DFT results

crystal; symmetry; case; method; remark; formation energy [eV]
cubic BaSrAgSb; #216; neutral vacant Ba site, 32 atoms per supercell, pure elements as reference; PBEsol+D3(BJ); doubtful: it includes the strain energy of another functional's geometry; 3.65